RuH (space group Fm-3m); r2SCAN; colour CIELAB (L*): 89; colour CIELAB (a*): -3; colour CIELAB (b*): 3; colour CIELAB (C*): 4
RbAcAu2Sb2 (space group P-3m1); r2SCAN+rVV10; colour CIELAB (L*): 66; colour CIELAB (a*): 12; colour CIELAB (b*): -3; colour CIELAB (C*): 12